Cr2RuSb6 [#139]
functional: r²SCAN+rVV10
remark: the magnetic order is undecided
total magnetic moment per atom: 0.04 μ_B/atom

GeSeS [#81]
functional: GLLB-SC
calculated bandgap E_g from the GLLB-SC potential: 3.19 eV

Ba2SmMgN3 [#2]
functional: DFT (r2SCAN)
cell volume per atom: 20.7 A^3/atom

CdAlSiAs3 [I-42d], light: lamp, lifetime: 1, gap: HSE06, bands: semilocal
functional: a photovoltaic cell's simulation (drift-diffusion, with HSE06's gap and AMSET on r²SCAN's bands)
light-to-electricity conversion efficiency under the lamp: 27.4 %
open-circuit voltage (V_OC) under the lamp: 0.77 V
short-circuit current per unit incident power under lamp illumination: 461 mA/W
J–V curve fill factor under lamp irradiation: 78 %

Cu3In2Ga3P2S6 [I-43m]
functional: r²SCAN+rVV10
formation enthalpy: -0.62 eV/atom

MgAg4Bi2 [P3]
functional: r²SCAN+rVV10
cell volume per atom: 24.7 A^3/atom

Sc2(CN2)3 [R-3c]
functional: hybrid DFT (HSE06)
calculated direct band gap: 4.71 eV

BaSn2Sb2 [#194]
functional: r²SCAN+rVV10
bulk modulus B: 39 GPa

SrCaRuH6 [#216]
functional: r²SCANh
cell volume per atom: 11.2 A^3/atom

YCoGe2 [#63]
functional: DFT (r2SCAN)
total magnetic moment per atom: 0.00 μ_B/atom

Mn3Co4Ge [P4/mmm]
functional: DFT (r2SCAN)
elastic shear modulus: 119 GPa
E-modulus: 300 GPa

FeZnGa [#164]
functional: DFT (r2SCAN)
total magnetic moment per atom: 0.00 μ_B/atom

LaTaN2S [P4mm], (201) surface
functional: r²SCAN+D4
remark: may be polar
surface energy σ: 1.31 J/m2

Al3O4 [#15]
functional: r²SCAN+rVV10
cell volume per atom: 9.3 A^3/atom

GaHfN2 [P2/m]
functional: DFT (r2SCAN)
formation enthalpy: -1.25 eV/atom

NiCr2ZrO6 [#29]
functional: r²SCAN+U
cell volume per atom: 10.1 A^3/atom

U4Co4GaAl [#47]
functional: DFT (r2SCAN)
remark: the magnetic order is undecided
largest site-resolved magnetic moment: 1.53 Bohr magnetons
μ_0M_s: 0.00 T
abs((N_↑ − N_↓)/(N_↑ + N_↓)) at E_F: 0.00 %

TcRu3 [#25]
functional: DFT (r2SCAN)
elastic shear modulus: 206 GPa
E-modulus: 514 GPa

NiB3 [#69]
functional: DFT (r2SCAN)
calculated band-gap energy: 0.00 eV

Au4MoO4 [#14]
functional: PET-MAD, harmonic, on a structure that the potential relaxed and DFT didn't
wavenumber of the lowest-lying q = 0 optical phonon computed with an ML potential (negative for an unstable mode): 13 cm⁻¹
maximum phonon frequency at Γ from a machine-learned interatomic potential (no NAC): 872 cm⁻¹
lowest vibrational wavenumber among modes that double the unit cell (machine-learned force field, negative when imaginary): 6 cm⁻¹
most negative phonon frequency (MLIP, 0 if no imaginary modes): 0 cm⁻¹
highest phonon frequency from a machine-learned interatomic potential: 872 cm⁻¹
MLIP-predicted mean phonon wavenumber: 265 cm⁻¹

Mg3Co4Ge3 [#123]
functional: DFT (r2SCAN)
largest site-resolved magnetic moment: 0.84 Bohr magnetons
μ_0M_s: 0.00 T
abs((N_↑ − N_↓)/(N_↑ + N_↓)) at E_F: 0.00 %
energetic preference for ferromagnetism over the lowest-lying alternative ordering: -10 meV per magnetic atom

Ni4Si3 [#220], (1 1 0) facet, non-spin-polarized
functional: DFT (r2SCAN)
remark: perhaps lowered by a distortion
surface energy σ: 1.05 J/m2

Tl2SnCl6 [#225]
functional: derived from r²SCAN and from the RPA on the volume (on r²SCAN's orbitals)
contraction due to the RPA correction: 3.6 %

ScSb2 [P4/nmm]
functional: r²SCAN+rVV10
total magnetic moment per atom: 0.00 μ_B/atom